Simulation summary

Sn3GeSi2N8 (space group Imm2), -0.8% biaxial strain in the (010) plane / PBEsol / directionally averaged hole effective mass (harmonic mean) 0.815 m_0 / strain-induced change in total energy 2.316 meV atom⁻¹ / half-trace of the in-plane stress tensor (compression negative) -3.949 GPa
Ni2Ga6B4O17 (space group Cm) / PBE+U / unit cell dimension a 15.57 angstrom / cell parameter along the b axis 5.860 angstrom / cell parameter along the c axis 11.07 angstrom / angle β between the conventional lattice vectors a and c 134.6 °
ordered AlP0.5As0.25Sb0.25 (space group R3m, no. 160), on the lattice of Ga4P2AsSb / GFN1-xTB (tight binding) / lowest Γ-point phonon frequency excluding acoustic modes (imaginary reported as negative) 35.31 cm-1
MnFePd3Ni3 (space group P-4m2, no. 115), +0.5% biaxial strain in the (001) plane / PET-OMat-S (machine-learned potential) / V/N 13.2 Å³/atom